Calculated properties

zinc-blende GaAs, As–Be complex (As_Ga–Be_Ga), 0 charge state, S = 1/2, symmetry close to Cs
functional: DD-PBE0 on HSE06 geometries
total spin population on the As atoms: 0.83 electrons
total spin population on the Be atoms: 0.01 electrons
total spin population on the Ga atoms: 0.15 electrons